DFT results

- one He atom on free-standing single-layer 1H-MoSe2 bearing one top-face O-for-Se substitution, in its physisorption well on the upper side: HSE06-D3(BJ) on r2SCAN+rVV10 geometries calculated E_gap(Γ) for a sheet supercell of 81 atoms 1.89 eV